First-principles data

Compound  Space group  System  Functional  Remark  Result
GaSb  Fm-3m  -  DFT (r2SCAN)  -  mean density of states in a window of roughly ±0.2 eV centred on E_F 0.533 states/eV per atom; mean magnitude of the group velocity on the Fermi surface 11.60 10⁵ m/s
Y3Zn2Ga  P4/mmm  -  r2SCAN+D3(BJ)-ATM  -  mean density of states in a window of roughly ±0.2 eV centred on E_F 0.750 states/eV per atom
Mg2In  Immm  -  DFT (LDA)  -  mean density of states in a window of roughly ±0.2 eV centred on E_F 0.347 states/eV per atom; mean magnitude of the group velocity on the Fermi surface 11.07 10⁵ m/s
Ta2ZnC  R3m  -  AM05  -  mean density of states in a window of roughly ±0.2 eV centred on E_F 0.366 states/eV per atom; mean magnitude of the group velocity on the Fermi surface 3.047 10⁵ m/s
ordered Mg0.5Zn0.5Cu2  F-43m  -  rVV10  -  mean density of states in a window of roughly ±0.2 eV centred on E_F 0.380 states/eV per atom
CrCo2Al  Fm-3m  +1% biaxial strain in the (001) plane  rSCAN  -  mean density of states in a window of roughly ±0.2 eV centred on E_F 0.666 states/eV per atom; mean magnitude of the group velocity on the Fermi surface 1.929 10⁵ m/s; spin polarization near the Fermi level 88.47 %; maximum spin magnetic moment on a single atom 1.678 μ_B
BaIrGe  P4/nmm  (001) biaxial strain, ε_∥ = +3%, ε_⊥ = 0  HLE17  -  mean density of states in a window of roughly ±0.2 eV centred on E_F 0.798 states/eV per atom
TaIr7  Fm-3m  -  DFT (LDA)  -  mean density of states in a window of roughly ±0.2 eV centred on E_F 0.802 states/eV per atom
MoP2  C2/m  at p = 12 GPa  AM05  -  mean density of states in a window of roughly ±0.2 eV centred on E_F 0.183 states/eV per atom
Ti3NbAl2N2  P3m1  -  DFT (LDA)  -  mean density of states in a window of roughly ±0.2 eV centred on E_F 0.469 states/eV per atom
Mg2NiAg  Fm-3m  -  WC+SOC  -  mean density of states in a window of roughly ±0.2 eV centred on E_F 0.436 states/eV per atom; mean magnitude of the group velocity on the Fermi surface 7.842 10⁵ m/s
Co2Fe3  C2/m  +1.2% biaxial strain in the (001) plane  DFT (LDA)  -  mean density of states in a window of roughly ±0.2 eV centred on E_F 0.756 states/eV per atom; spin polarization near the Fermi level -59.68 %; maximum spin magnetic moment on a single atom 2.703 μ_B
Nb2WMo2  I4/mmm  -  HSE03  -  mean density of states in a window of roughly ±0.2 eV centred on E_F 0.525 states/eV per atom
SrAuSi  P-6m2  -  rSCAN  -  mean density of states in a window of roughly ±0.2 eV centred on E_F 0.497 states/eV per atom; mean magnitude of the group velocity on the Fermi surface 5.950 10⁵ m/s
Pd5In  R32  -  DFT (r2SCAN)  -  mean density of states in a window of roughly ±0.2 eV centred on E_F 0.731 states/eV per atom
Ag3BiSe4  P-43m  -  DFT (r2SCAN)  -  mean density of states in a window of roughly ±0.2 eV centred on E_F 0.567 states/eV per atom
NbRuIr2  P4/mmm  -  DFT (PBEsol)  -  mean density of states in a window of roughly ±0.2 eV centred on E_F 0.660 states/eV per atom; mean magnitude of the group velocity on the Fermi surface 5.291 10⁵ m/s; Hill shear modulus 192.3 GPa; polycrystalline Young's modulus (Hill) 483.3 GPa; stiffness matrix element C11 494.8 GPa; stiffness matrix element C12 248.5 GPa
RbCO3  R-3c  in the unit cell of CsCO3  DFT (PBEsol)  doubtful: the average over energy may be far from the value at the Fermi level itself, and can even change the other way  mean density of states in a window of roughly ±0.2 eV centred on E_F 1.113 states/eV per atom
Al5N4As  I-4m2  -  HSE12s  -  mean density of states in a window of roughly ±0.2 eV centred on E_F 0.089 states/eV per atom
SnGeSi  P-3m1  -  WC  -  mean density of states in a window of roughly ±0.2 eV centred on E_F 0.050 states/eV per atom
CaLu2Ru  P4/mmm  in the unit cell of CaY2Ru  DFT (PBEsol)  -  mean density of states in a window of roughly ±0.2 eV centred on E_F 0.683 states/eV per atom; free-carrier plasma energy averaged over all directions 3.319 eV; ab-plane unscreened plasma frequency 2.890 eV; Drude plasma energy ħω_p along the c axis 4.043 eV; orientation-averaged ρλ product 21.60 10⁻¹⁶ Ω m²; ρ_0λ within the basal plane 26.47 10⁻¹⁶ Ω m²
LiTiZnGa  Pmmm  in the unit cell of MgTiZnGa  r2SCAN+D3(BJ)-ATM  -  mean density of states in a window of roughly ±0.2 eV centred on E_F 0.543 states/eV per atom; mean magnitude of the group velocity on the Fermi surface 4.007 10⁵ m/s
LaRu2GeP  I4mm  -  vdW-DF-C09  -  mean density of states in a window of roughly ±0.2 eV centred on E_F 0.450 states/eV per atom
V3IrPt2  C2/m  -  rVV10  -  mean density of states in a window of roughly ±0.2 eV centred on E_F 0.757 states/eV per atom